Simulation summary

crystal; space group; system; theory; remark; defect formation energy [eV]
Y-Zn-Al compound Y2ZnAl; P4/mmm, tetragonal; neutral interstitial H atom, 32-atom cell, μ_i = μ_i(pure element); HSE06; doubtful: it includes the strain energy of another functional's geometry; -0.27
Sr-Au-Sn compound Sr5Au2Sn5; C2/m, monoclinic; neutral Sr vacancy (next to 1 Au, 8 Sn and 5 Sr), 36-atom cell, μ_i = μ_i(pure element); rev-vdW-DF2; -; 1.98
La8AsTe4S3; R-3m; neutral As-on-S antisite, 32-atom cell, from the pure elements; r2SCAN; -; 0.97
calcium lanthanum copper telluride CaLaCuTe3; Cmcm, orthorhombic; neutral Ca vacancy, 36-atom cell, μ_i = μ_i(pure element); r2SCAN; -; 4.64
Sr-Ir-Zn compound Sr2IrZn; R3m, rhombohedral; neutral Ir vacancy, 28-atom cell, μ_i = μ_i(pure element); HSE06; doubtful: it includes the strain energy of another functional's geometry; 0.70
NaGeCl3; R3c; neutral Cl vacancy, 30-atom cell, from the pure elements; r2SCAN; -; 3.25
HfZrNbN3; P-6m2; neutral N vacancy (next to 3 Nb and 3 Zr), 48-atom cell, from the pure elements; r2SCAN; -; 3.46
PtPd14Cu; Amm2; neutral Pt-on-Pd antisite (site 1 of 7), 48-atom cell, from the pure elements; r2SCAN+rVV10; -; -0.16
ordered ZnSe0.75Te0.25; Pmm2, orthorhombic; neutral Se vacancy (site 1 of 2), 32-atom cell, μ_i = μ_i(pure element); MACE-MPA-0+D3(BJ) (machine-learned potential); -; 2.65
scandium copper gallium oxide ScCu4Ga3O8; P2/m, monoclinic; neutral O vacancy (site 3 of 4), 32-atom cell, μ_i = μ_i(pure element); PBEsol; -; 4.84
Ni-In-Sn compound Ni2InSn; Pmm2, orthorhombic; neutral Sn vacancy (site 2 of 3), 24-atom cell, μ_i = μ_i(pure element); optB86b-vdW; doubtful: it includes the strain energy of another functional's geometry; 2.71
scandium indium aluminum nitride Sc4In2AlN7; Imm2, orthorhombic; neutral Al-on-In antisite defect (site 1 of 2), 28-atom cell, μ_i = μ_i(pure element); HSE06; doubtful: it includes the strain energy of another functional's geometry; -2.80
In5GaNAs5; P1, triclinic; neutral Ga-on-In antisite defect (site 5 of 5), 24-atom cell, μ_i = μ_i(pure element); MACE-MPA-0+D3(BJ) (machine-learned potential); -; -0.34
Ga2BP3; P3m1, trigonal; neutral P vacancy (next to 1 B), 24-atom cell, μ_i = μ_i(pure element); revTPSS; doubtful: it includes the strain energy of another functional's geometry; 2.65
Ta3Nb5; P4/mmm; neutral Nb vacancy (site 2 of 3), 32-atom cell, Nb-rich; r2SCAN+SOC; doubtful: it includes the strain energy of another functional's geometry; 3.09
palladium nickel indium antimonide PdNi2InSb; P3m1, trigonal; neutral In vacancy, 30-atom cell, μ_i = μ_i(pure element); SevenNet-0 (machine-learned potential); -; 2.19